Computed values

Ge$_5$N$_{12}$Ti$_{16}$ (space group P-6m2) by DFT (PBEsol) -> net magnetization 0.00 μB/atom
Al$_5$Ba$_2$MgSi$_2$ (space group P-4m2) by DFT (r2SCAN) -> net magnetization 0.00 μB/atom
UHfC2 (space group R-3m) by DFT (r2SCAN) -> net magnetization 0.00 μB/atom
LiMgSbO4 (space group P4122) by DFT (r2SCAN) -> net magnetization 0.00 μB/atom